r2SCAN run on yttrium scandium sulfide (YSc3S4) in Pm-3m, #221 (remark: doubtful: it includes the strain energy of another functional's geometry) finished: energy relative to the composition-weighted average of YS and ScS in their Fm-3m forms = 33.12 meV/atom